formula & system & functional & remark & highest occupied electronic level measured from that of the polar Pca2_1 film, with energies lined up at the anions [eV] & conduction-band offset relative to the polar Pca21 film (anion-aligned) [eV] \\
\hline
HfO$_{2}$ + 6.25 at.% Ti (cation basis), orthorhombic Pbca, antipolar & in-plane lattice fixed to the polar phase's (111) plane at +3% biaxial strain, most stable orientation of this phase, one Hf$_{30}$Ti$_{2}$O$_{64}$ special quasirandom structure & HSE06 on r²SCAN+rVV10 geometries & not checked against measurements & 0.02 & -0.22 \\
gadolinium-doped Hf$_{0.5}$Zr$_{0.5}$O$_{2}$, antipolar orthorhombic phase (Pbca), 6.25% of cation sites doped, 1.56% of oxygen sites vacant as compensation & in-plane lattice fixed to the polar phase's (111) plane at -1% biaxial strain, most stable orientation of this phase, one Hf$_{15}$Zr$_{15}$Gd$_{2}$O$_{63}$ special quasirandom structure & HSE06 on r²SCAN+rVV10 geometries & not checked against measurements; 4f levels left out & -0.09 & 0.03 \\
vacancy-compensated Y-doped Pca2₁ Hf$_{0.5}$Zr$_{0.5}$O$_{2}$, Y on 6.25% of cation sites and vacancies on 1.56% of O sites & in-plane lattice fixed to the polar phase's (111) plane at -3% biaxial strain, most stable orientation of this phase, one Hf$_{15}$Zr$_{15}$Y$_{2}$O$_{63}$ special quasirandom structure & HSE06 on r²SCAN+rVV10 geometries & not checked against measurements & -0.01 & 0.00 \\
calcium-doped Hf$_{0.5}$Zr$_{0.5}$O$_{2}$, antipolar orthorhombic phase (Pbca), 3.12% of cation sites doped, 1.56% of oxygen sites vacant as compensation & in-plane lattice fixed to the polar phase's (001) plane at -1% biaxial strain, most stable orientation of this phase, one Zr$_{16}$Hf$_{15}$CaO$_{63}$ special quasirandom structure & HSE06 on r²SCAN+rVV10 geometries & not checked against measurements & -0.11 & 0.17 \\
ZrO$_{2}$ in the centrosymmetric, antipolar orthorhombic Pbca structure & +3% biaxial strain relative to the polar phase's (111) plane, lowest-energy orientation for this phase & HSE06 on r²SCAN+rVV10 geometries & not checked against measurements & -0.03 & -0.30 \\
gallium-doped Hf$_{0.5}$Zr$_{0.5}$O$_{2}$, monoclinic P21/c polymorph, 6.25% cation-site substitution, 1.56% of O sites vacant as compensation & in-plane lattice fixed to the polar phase's (001) plane at 0% biaxial strain, most stable orientation of this phase, one Hf$_{15}$Zr$_{15}$Ga$_{2}$O$_{63}$ special quasirandom structure & HSE06 on r²SCAN+rVV10 geometries & not checked against measurements & -0.07 & 0.21 \\
Pca2₁ HfO$_{2}$ & +1% biaxial strain relative to the polar phase's (001) plane, lowest-energy orientation for this phase & HSE06 on r²SCAN+rVV10 geometries & not checked against measurements & -0.01 & -0.02 \\
magnesium-doped tetragonal Hf$_{0.5}$Zr$_{0.5}$O$_{2}$ (space group P42/nmc) with Mg on 3.12% of its cation sites and compensating vacancies on 1.56% of its O sites & in-plane lattice fixed to the polar phase's (001) plane at -2% biaxial strain, most stable orientation of this phase, one Zr$_{16}$Hf$_{15}$MgO$_{63}$ special quasirandom structure & HSE06 on r²SCAN+rVV10 geometries & not checked against measurements & -0.08 & 0.31 \\
sub-stoichiometric tetragonal HfO$_{2}$ (P42/nmc) with 3.12% uncompensated vacancies on O sites & lattice-matched to the (111) plane of the polar phase at -2% biaxial strain, in its own lowest-energy orientation, Hf$_{32}$O$_{62}$ supercell & HSE06 on r²SCAN+rVV10 geometries & not checked against measurements; the tetragonal cell is distorted, and is tetragonal only on average & 0.28 & 0.11 \\
polar orthorhombic (Pca21) Hf0.5Zr0.5O2 & clamped to the polar phase's (111) plane at -2% biaxial strain, in its own lowest orientation, one quasi-random Hf16Zr16O64 cell & HSE06 on r²SCAN+rVV10 geometries & not checked against measurements & 0.00 & 0.00 \\
calcium-doped tetragonal HfO$_{2}$ (space group P42/nmc) with Ca on 3.12% of its cation sites and compensating vacancies on 1.56% of its O sites & in-plane lattice fixed to the polar phase's (111) plane at +3% biaxial strain, most stable orientation of this phase, one Hf$_{31}$CaO$_{63}$ special quasirandom structure & HSE06 on r²SCAN+rVV10 geometries & not checked against measurements; the tetragonal cell is distorted, and is tetragonal only on average & 0.08 & 0.42 \\
vacancy-compensated Ba-doped Pca2₁ ZrO$_{2}$, Ba on 3.12% of cation sites and vacancies on 1.56% of O sites & in-plane lattice fixed to the polar phase's (001) plane at -3% biaxial strain, most stable orientation of this phase, one Zr$_{31}$BaO$_{63}$ special quasirandom structure & HSE06 on r²SCAN+rVV10 geometries & not checked against measurements & -0.13 & -0.12 \\